DFT results

According to MACE-MPA-0 (machine-learned potential), tetragonal Sc5Ag4Cd (No. 123) has an elastic stiffness c44 of 48.18 GPa, a Hill-averaged Poisson ratio of 0.293, a polycrystalline P-wave velocity of 4.324 km/s, a transverse elastic wave velocity in the polycrystal of 2.340 km/s and a Debye temperature from elastic wave velocities of 282.7 K.
At the vdW-DF3-opt2 level, Hf2S3Te (P3m1) shows a formation energy from the elements of -1.50 eV per atom.
According to PET-OMAD-S (machine-learned potential), Ga8C4S2TeSe (Imm2) has a formation energy from the elements of 0.34 eV per atom.
According to MACE-MPA-0 (machine-learned potential), tetragonal Pb4As2O (No. 107) has a formation energy from the elements of -0.22 eV per atom.
At the DFT (r2SCAN) level, SrLaAsSe (P21/m) shows an energy relative to the ordered R3m structure of 0.522 meV atom⁻¹.
At the WC level, tetragonal Ba2Nb5O9 (No. 123) shows a density of electronic states g(E) within roughly 0.4 eV on either side of the Fermi level of 0.210 states/eV per atom.
At the r²SCAN+rVV10 level, trigonal VTi3S4Te4 (No. 156) (lattice parameters set to VSn3S4Te4 values) shows an average nearest-neighbor distance of 2.599 angstrom and an average Ti-site bond length (6 nearest neighbors) of 2.596 angstrom.
At the PET-OMat-S (machine-learned potential) level, tetragonal CaWO4 (No. 88) shows an incompressibility of 73 GPa. Measurements on it find a bulk modulus of 76.5 GPa (scheelite, single crystal, 298 K, adiabatic).
According to DFT (LDA), ZrSn4S4Se6 (P3m1) has an orientationally averaged effective hole mass (harmonic average) of 0.829 mₑ.
According to PET-OMAD-S (machine-learned potential), monoclinic Ni3In2Te2 (No. 12) (+1.5% equibiaxial strain in (100), other strain components zero) has a total energy per atom referenced to zero strain of 4.814 meV atom⁻¹ and a mean in-plane normal stress in the tension-positive convention of 2.605 GPa.
At the rMS-RPBEl level, orthorhombic YMnGe2 (No. 63) (remark: not the ground state) shows a total magnetic moment per atom of 0.57 μB per atom.
At the PET-OMat-S (machine-learned potential) level, hexagonal BaNi2Ga (No. 194) shows a polycrystalline shear modulus in the Voigt-Reuss-Hill approximation of 23.06 GPa, a Hill-averaged Young's modulus of 61.25 GPa, an elastic stiffness c11 of 131.6 GPa, an elastic stiffness c12 of 63.17 GPa, an elastic stiffness c13 of 20.95 GPa and an elastic stiffness c33 of 87.04 GPa.
According to HSE06+BSE, monoclinic C8H6Se2 (No. 14) (at 4 GPa) has a binding energy E_bind of the lowest momentum-direct exciton of 0.573 eV and an optical gap (lowest bright exciton) of 2.603 eV.
According to r²SCAN+rVV10, tetragonal TiCoIrCu (No. 93) (lattice parameters set to TiCoIrAl values) (remark: doubtful) has a total magnetic moment per atom of 0.29 μB per atom.
According to TASK, trigonal BaMg2P2O8 (No. 147) (remark: doubtful) has an orientationally averaged effective hole mass (harmonic average) of 7.285 mₑ.
According to LDA (VWN), hexagonal YRu3AlSn (No. 194) (remark: doubtful: it includes the strain energy of another functional's geometry) has an energy relative to the ordered P-6m2 structure of 22.13 meV atom⁻¹.
According to hybrid DFT (HSE06), chalcopyrite AgInS2 (I-42d) (-1.5% uniaxial strain along [110]) has an electron effective mass of 0.16 mₑ.
At the GW (G0W0 from r²SCAN) level, CH3F (P21/c) (at 4 GPa) (remark: doubtful: the cells may differ in a second way, such as a distortion that only some of them made, so their differences needn't come from the stated change) shows a calculated energy band gap of 11.26 eV.
At the rev-vdW-DF2 level, tetragonal Cr2NiAu (No. 123) ([110] axis strained uniaxially by +1.2%) shows a total magnetic moment per atom of 0.00 μB per atom.
At the DFT (r2SCAN) level, rhombohedral Na2Cd2PSb (No. 160) shows an incompressibility of 43 GPa.
At the r²SCAN+rVV10 level, trigonal TiSn2Pt2S10 (No. 156) shows a D_calc of 5.358 g cm⁻³, an average nearest-neighbor distance of 2.468 angstrom, a unit-cell parameter a of 3.571 angstrom, a lattice constant c of 27.96 angstrom and an average S-site bond length (3 nearest neighbors) of 2.468 angstrom.
At the optB88-vdW level, Cs2NaMnClF5 (I4mm) shows a calculated energy band gap of 1.02 eV.
At the DFT (PBEsol) level, rhombohedral Hf2Ti2Cr3N7 (No. 160) (at 12 GPa) shows a unit-cell parameter a of 3.023 angstrom, a lattice constant c of 48.54 angstrom, a D_calc of 9.167 g cm⁻³, an average nearest-neighbor distance of 2.070 angstrom, a minimum first-shell coordination distance d_min of Cr of 2.024 angstrom and a distance from chromium to the furthest atom in its first coordination sphere of 2.064 angstrom.
According to DFT (LDA), tetragonal Ta8Sb (No. 139) has a density of electronic states g(E) within roughly 0.2 eV on either side of the Fermi level of 0.965 states/eV per atom.